When Sr2SeO in P4/mmm is calculated with PET-OMAD-S (machine-learned potential) (remark: doubtful: the cell and its end members may not have kept one structure), the energy of mixing from SrO and SrSe in the Fm-3m structure is 358.3 meV/atom.